Simulation summary

According to PBE+U, Br at the Cl position (Br$_{Cl}$) (next to 1 Mg and 2 Zn) in a sheet of Mg$_2$ZnCl$_6$ (1 in 18) has an EA of 3.13 eV.
At the MACE-MPA-0+D3(BJ) (machine-learned potential) level, the (100) face of Li$_2$GeO$_3$ in Cmc2$_1$ (4.8 Å film) shows a γ$_{surf}$ of 0.88 J/m².
At the MACE-MPA-0 (machine-learned potential) level, WHf2TiO8 in C222 shows a volume of 13.5 Å3/atom.
At the LAK level, Ba$_2$ZrRuO$_6$ in Fm-3m (remark: doubtful: it includes the strain energy of another functional's geometry) shows a formation energy from the elements of -2.87 eV per atom.